1. HfW2Si6 (C222): MS2 computed bandgap energy 0.00 eV
2. BaTaP2 (R-3m): DFT-PBEsol computed bandgap energy 0.00 eV
3. In2Te5 (I4/m), -4.5% biaxial strain in the (001) plane: DFT (LDA) computed bandgap energy 0.25 eV
4. NiZnGa (Imma): hybrid DFT (HSE06) computed bandgap energy 0.00 eV
5. L21 FeCo2Ge: WC computed bandgap energy 0.00 eV
6. Pb7S5Se2 (R-3m): B3LYP+SOC computed bandgap energy 0.88 eV
7. Ge3Te4 (R-3m), using the Sn3Te4 cell parameters: hybrid DFT (HSE06) computed bandgap energy 0.00 eV
8. HfZrTiTeSe5 (P1): HSE06+D3(BJ) computed bandgap energy 0.19 eV
9. NaLiCd3O4 (Cm): hybrid DFT (HSE06) computed bandgap energy 1.83 eV
10. LaInSiSn (Pmmm): DFT (LDA) computed bandgap energy 0.00 eV
11. TaRh2B4 (Immm): rVV10 computed bandgap energy 0.00 eV
12. sodium gallate (NaGaO2) (R-3m): DFT (LDA) computed bandgap energy 1.16 eV
13. ZrWNb2 (Fm-3m): DFT (r2SCAN) computed bandgap energy 0.00 eV
14. TiTaNbRu3 (P3m1): hybrid DFT (HSE06) computed bandgap energy 0.00 eV
15. Mg2BN2I (C2/c): DFT (r2SCAN) computed bandgap energy 4.08 eV
16. Cd5SnS4Te2 (P3m1), on the lattice of Cd5ZnS4Te2: HISS computed bandgap energy 1.28 eV
17. ordered GaAs0.5Sb0.5 (Pmm2), using the Al2AsSb cell parameters: hybrid DFT (HSE06) computed bandgap energy 0.43 eV; vs experimental value: unstrained GaAs0.5Sb0.5 (alloy, F-43m): band gap = 0.81 eV
18. BaCu2O2 (I41/amd), +2.25% shear, axes [001] and [100]: DSH+SOC computed bandgap energy 3.39 eV
19. Heusler TaNi2Al: hybrid DFT (HSE06) computed bandgap energy 0.00 eV; vs experimental value: band gap = 0 eV (Heusler, a metal, no gap)
20. LaY2NC2 (P-3m1): r²SCAN-L computed bandgap energy 0.00 eV
21. Zr5Si (R32): hybrid DFT (HSE06) computed bandgap energy 0.00 eV
22. MnNi3Ga2 (P-3m1): OFR2 computed bandgap energy 0.00 eV
23. YHCl2 (P63/mmc), on the lattice of LaHCl2: TM computed bandgap energy 3.79 eV
24. BaMgO2 (Cmcm): hybrid DFT (HSE06) computed bandgap energy 4.71 eV